At the LAK + Boltzmann transport level, bcc Mo(100) under a thin melt-quenched Ta layer (30 atoms/nm² layer, averaged over 2 samples, 159 Å² surface cell) (remark: the same calculation in r2SCAN missed its lab check; a learned potential made the layer; the bare face reconstructs in this cell; so thin a layer can crystallize, which makes the result depend on the cell) shows a diffuseness 1 - p of electron scattering (share of drift momentum lost, 0 if specular) of 0.727 and an added resistivity times thickness per surface of a thick film of 9.77 μΩ cm nm.
At the PBEsol + Boltzmann transport level, fcc Rh(100) with an O coverage of 7.8 atoms/nm², randomly deposited and annealed (2 structures sampled and averaged, surface repeat unit of 116 Å²) (remark: the same calculation in r2SCAN missed its lab check) shows a diffuseness 1 - p of electron scattering (share of drift momentum lost, 0 if specular) of 0.941 and an added resistivity times thickness per surface of a thick film of 6.31 μΩ cm nm.
At the PBEsol+SOC + Boltzmann transport level, fcc Ir(111) with a H coverage of 7.8 atoms/nm², randomly deposited and annealed (2 structures sampled and averaged, surface repeat unit of 102 Å²) (remark: the same calculation in r2SCAN missed its lab check) shows a diffuseness 1 - p of electron scattering (share of drift momentum lost, 0 if specular) of 0.782 and an added resistivity times thickness per surface of a thick film of 4.87 μΩ cm nm.
According to PBEsol+SOC + Boltzmann transport, CsCl-type OsAl(110) with one adsorbed H atom per cell (102 Å² surface cell) (remark: the same calculation in r2SCAN missed its lab check on pure metals; the bare face reconstructs in this cell) has a diffuseness 1 - p of electron scattering (share of drift momentum lost, 0 if specular) of 0.555, an added resistivity times thickness per surface of a thick film (averaged over current directions) of 6.45 μΩ cm nm, an added resistivity times thickness per surface of a thick film (current along [001]) of 4.21 μΩ cm nm, an added resistivity times thickness per surface of a thick film (current along [1-10]) of 8.68 μΩ cm nm, a diffuse-scattering cross-section per defect of 8.3 Å² and a rise in resistivity times thickness over the clean surface's, scaled to one defect per nm² of 0.96 μΩ cm nm.
According to LAK + Boltzmann transport, a smooth, adsorbate-free (111)-oriented BCC Mo surface (155 Å² surface supercell) (remark: the same calculation in r2SCAN missed its lab check) has a diffuseness 1 - p of electron scattering (share of drift momentum lost, 0 if specular) of 0.948, an added resistivity times thickness per surface of a thick film of 11.27 μΩ cm nm, a diffuseness 1 - p of electron scattering (share of drift momentum lost, 0 if specular) (before relaxation) of 0.906 and an added resistivity times thickness per surface of a thick film (if it were fully diffuse) of 11.89 μΩ cm nm.
According to LAK + Boltzmann transport, fcc Ag(111) with 4.3 O atoms per nm², deposited at random and annealed (mean of 2 samples, 117 Å² surface cell) (remark: the same calculation in r2SCAN missed its lab check; some of the deposited atoms didn't stay) has a diffuseness 1 - p of electron scattering (share of drift momentum lost, 0 if specular) of 0.684 and an added resistivity times thickness per surface of a thick film of 10.60 μΩ cm nm.
At the LAK + Boltzmann transport level, MnP-type PtSi(010) capped with a thin melt-quenched Al₂O₃ layer (49 atoms/nm² layer, averaged over 2 samples, 134 Å² surface cell) (remark: the same calculation in r2SCAN missed its lab check on pure metals; a learned potential made the layer) shows a diffuseness 1 - p of electron scattering (share of drift momentum lost, 0 if specular) of 0.843, an added resistivity times thickness per surface of a thick film (averaged over current directions) of 24.15 μΩ cm nm, an added resistivity times thickness per surface of a thick film (current along [100]) of 22.81 μΩ cm nm and an added resistivity times thickness per surface of a thick film (current along [001]) of 25.48 μΩ cm nm.
According to LAK + Boltzmann transport, hcp Ru(11-20) roughened by a two-layer-high mound of about one monolayer of its own atoms (80 Å² surface supercell) (remark: the same calculation in r2SCAN missed its lab check) has a diffuseness 1 - p of electron scattering (share of drift momentum lost, 0 if specular) of 0.803, an added resistivity times thickness per surface of a thick film (averaged over current directions) of 6.16 μΩ cm nm, an added resistivity times thickness per surface of a thick film (current along [0001]) of 3.58 μΩ cm nm and an added resistivity times thickness per surface of a thick film (current along [1-100]) of 8.74 μΩ cm nm.
According to r²SCAN + Boltzmann transport, Pd/Si-terminated Fe2P-type Pd2Si(0001) with 8.3 O atoms per nm², deposited at random and annealed (mean of 2 samples, cut with its top layer 1.75 Å above the next (Pd/Si) layer, termination variant 1, 145 Å² surface cell) (remark: this method missed its lab check on pure metals) has a diffuseness 1 - p of electron scattering (share of drift momentum lost, 0 if specular) of 0.630 and an added resistivity times thickness per surface of a thick film of 31.42 μΩ cm nm.
According to LAK + Boltzmann transport, bcc W(100) roughened by 0.5 monolayer of its own atoms on random lattice sites (2 structures sampled and averaged, surface repeat unit of 161 Å²) (remark: the same calculation in r2SCAN missed its lab check; the bare face reconstructs in this cell) has a diffuseness 1 - p of electron scattering (share of drift momentum lost, 0 if specular) of 0.841 and an added resistivity times thickness per surface of a thick film of 19.28 μΩ cm nm.
At the PBEsol+SOC + Boltzmann transport level, Al-terminated fluorite PtAl2(111) with a flat, clean surface (termination with the outermost layer 0.85 Å above the (Pt) layer beneath it, primitive surface unit cell) (remark: the same calculation in r2SCAN missed its lab check on pure metals) shows a diffuseness 1 - p of electron scattering (share of drift momentum lost, 0 if specular) of 0.719, an added resistivity times thickness per surface of a thick film of 12.31 μΩ cm nm, a diffuseness 1 - p of electron scattering (share of drift momentum lost, 0 if specular) (before relaxation) of 0.719 and an added resistivity times thickness per surface of a thick film (if it were fully diffuse) of 17.12 μΩ cm nm.
At the PBEsol + Boltzmann transport level, Mo-terminated A15 Mo3Si(100) with a flat, clean surface (primitive surface cell) (remark: the same calculation in r2SCAN missed its lab check on pure metals) shows a diffuseness 1 - p of electron scattering (share of drift momentum lost, 0 if specular) of 0.111, an added resistivity times thickness per surface of a thick film (averaged over current directions) of 2.21 μΩ cm nm, an added resistivity times thickness per surface of a thick film (current along the less resistive of two perpendicular surface axes) of 1.97 μΩ cm nm, an added resistivity times thickness per surface of a thick film (current along the more resistive of two perpendicular surface axes) of 2.46 μΩ cm nm, a diffuseness 1 - p of electron scattering (share of drift momentum lost, 0 if specular) (before relaxation) of 0.117 and an added resistivity times thickness per surface of a thick film (if it were fully diffuse) of 19.84 μΩ cm nm.
According to PBEsol + Boltzmann transport, the Al termination of CsCl-type NiAl(100) with atomic Ru adsorbed at a coverage of one atom per cell (131 Å² surface supercell) (remark: the same calculation in r2SCAN missed its lab check on pure metals) has a diffuseness 1 - p of electron scattering (share of drift momentum lost, 0 if specular) of 0.273, an added resistivity times thickness per surface of a thick film of 3.12 μΩ cm nm, a diffuse-scattering cross-section per defect of 32.7 Å² and a rise in resistivity times thickness over the clean surface's, scaled to one defect per nm² of 3.75 μΩ cm nm.
According to PBEsol+SOC + Boltzmann transport, CsCl-type IrAl(110) under a thin melt-quenched SiO2 layer deposited with about 4 extra O atoms per nm² (41 atoms/nm² layer, averaged over 2 samples, 101 Å² surface cell) (remark: the same calculation in r2SCAN missed its lab check on pure metals; a learned potential made the layer; a wider cell would probably scatter more) has a diffuseness 1 - p of electron scattering (share of drift momentum lost, 0 if specular) of 0.400, an added resistivity times thickness per surface of a thick film (averaged over current directions) of 17.34 μΩ cm nm, an added resistivity times thickness per surface of a thick film (current along [001]) of 13.37 μΩ cm nm and an added resistivity times thickness per surface of a thick film (current along [1-10]) of 21.18 μΩ cm nm.
According to r²SCAN + Boltzmann transport, fcc Rh(100) with a thin melt-quenched SiO₂ overlayer (39 atoms/nm² layer, averaged over 2 samples, 116 Å² surface cell) (remark: this method missed its lab check; a learned potential made the layer) has a diffuseness 1 - p of electron scattering (share of drift momentum lost, 0 if specular) of 0.844 and an added resistivity times thickness per surface of a thick film of 5.62 μΩ cm nm.
At the r²SCAN + Boltzmann transport level, fcc Ir(100) with a thin melt-quenched TaN overlayer (44 atoms/nm² layer, averaged over 2 samples, 118 Å² surface cell) (remark: this method missed its lab check; a learned potential made the layer) shows a diffuseness 1 - p of electron scattering (share of drift momentum lost, 0 if specular) of 0.752 and an added resistivity times thickness per surface of a thick film of 5.57 μΩ cm nm.
According to r²SCAN + Boltzmann transport, D022 Al3Hf(112) with one adsorbed Cl atom per cell (116 Å² surface supercell) (remark: this method missed its lab check on pure metals) has a diffuseness 1 - p of electron scattering (share of drift momentum lost, 0 if specular) of 0.854, an added resistivity times thickness per surface of a thick film (averaged over current directions) of 22.62 μΩ cm nm, an added resistivity times thickness per surface of a thick film (current along [11-1]) of 27.89 μΩ cm nm, an added resistivity times thickness per surface of a thick film (current along [1-10]) of 17.37 μΩ cm nm, a diffuse-scattering cross-section per defect of 17.3 Å² and a rise in resistivity times thickness over the clean surface's, scaled to one defect per nm² of 4.58 μΩ cm nm.
According to LAK + Boltzmann transport, Si-terminated fluorite NiSi2(111) with an ordered adlayer of one O atom per primitive surface cell (termination with the outermost layer 0.78 Å above the (Ni) layer beneath it, primitive surface unit cell) (remark: the same calculation in r2SCAN missed its lab check on pure metals; the layer's order was imposed; the layer has no moiré or disorder to scatter from) has a diffuseness 1 - p of electron scattering (share of drift momentum lost, 0 if specular) of 0.532 and an added resistivity times thickness per surface of a thick film of 16.68 μΩ cm nm.
At the r²SCAN + Boltzmann transport level, CsCl-type IrAl(110) exposed to 7.9 carbon atoms per nm², deposited randomly, post-deposition annealed (2 structures sampled and averaged, surface repeat unit of 101 Å²) (remark: this method missed its lab check on pure metals; a wider cell would probably scatter more) shows a diffuseness 1 - p of electron scattering (share of drift momentum lost, 0 if specular) of 0.475, an added resistivity times thickness per surface of a thick film (averaged over current directions) of 20.63 μΩ cm nm, an added resistivity times thickness per surface of a thick film (current along [001]) of 14.08 μΩ cm nm and an added resistivity times thickness per surface of a thick film (current along [1-10]) of 26.96 μΩ cm nm.
According to LAK + Boltzmann transport, Al-terminated L12 Al3Sc(100) with one adsorbed N atom per cell (134 Å² surface supercell) (remark: the same calculation in r2SCAN missed its lab check on pure metals) has a diffuseness 1 - p of electron scattering (share of drift momentum lost, 0 if specular) of 0.544, an added resistivity times thickness per surface of a thick film of 14.63 μΩ cm nm, a diffuse-scattering cross-section per defect of 70.3 Å² and a rise in resistivity times thickness over the clean surface's, scaled to one defect per nm² of 18.89 μΩ cm nm.
According to r²SCAN + Boltzmann transport, C54 TiSi2(001) roughened by a half-monolayer strip of its own atoms between two straight steps (steps about 12.4 Å apart, 118 Å² surface cell, with a the shortest axis and c the longest) (remark: this method missed its lab check on pure metals; the bare face reconstructs in this cell) has a diffuseness 1 - p of electron scattering (share of drift momentum lost, 0 if specular) of 0.691, an added resistivity times thickness per surface of a thick film (averaged over current directions) of 11.35 μΩ cm nm, an added resistivity times thickness per surface of a thick film (current along [1-10], parallel to the steps) of 9.29 μΩ cm nm and an added resistivity times thickness per surface of a thick film (current perpendicular to [1-10], across the steps) of 13.43 μΩ cm nm.
According to LAK + Boltzmann transport, bcc tungsten (110) surface beneath a thin WO₃ film quenched from the melt (42 atoms/nm² layer, averaged over 2 samples, 114 Å² surface cell) (remark: the same calculation in r2SCAN missed its lab check; a learned potential made the layer) has a diffuseness 1 - p of electron scattering (share of drift momentum lost, 0 if specular) of 0.682, an added resistivity times thickness per surface of a thick film (averaged over current directions) of 11.13 μΩ cm nm, an added resistivity times thickness per surface of a thick film (current along [001]) of 15.31 μΩ cm nm and an added resistivity times thickness per surface of a thick film (current along [1-10]) of 6.93 μΩ cm nm.
At the r²SCAN + Boltzmann transport level, Si-terminated fluorite CoSi2(100) with a flat, clean surface (113 Å² surface supercell) (remark: this method missed its lab check on pure metals; the bare face reconstructs in this cell) shows a diffuseness 1 - p of electron scattering (share of drift momentum lost, 0 if specular) of 0.634, an added resistivity times thickness per surface of a thick film of 10.39 μΩ cm nm, a diffuseness 1 - p of electron scattering (share of drift momentum lost, 0 if specular) (before relaxation) of 0.066 and an added resistivity times thickness per surface of a thick film (if it were fully diffuse) of 16.38 μΩ cm nm.
According to LAK + Boltzmann transport, Al-terminated CsCl-type NiAl(100) under a thin melt-quenched Ta layer (26 atoms/nm² layer, averaged over 2 samples, 131 Å² surface cell) (remark: the same calculation in r2SCAN missed its lab check on pure metals; a learned potential made the layer; so thin a layer can crystallize, which makes the result depend on the cell) has a diffuseness 1 - p of electron scattering (share of drift momentum lost, 0 if specular) of 0.746 and an added resistivity times thickness per surface of a thick film of 8.42 μΩ cm nm.